Simulation summary

interstitial H near the interface of SiO2 on Si0.75Ge0.25(001) strained to Si, 5.6 Å into the amorphous SiO2 from interface 1, bonded to 1 O at charge +1, bonded to 1 Si at charge -1
functional: TASK
remark: one site in one model; one charge is only metastable; its depth differs with its charge; the same calculation in HSE06 missed its lab check
Fermi level position above the Si0.75Ge0.25 VBM where the stable charge state changes between 0 and -1: -0.52 eV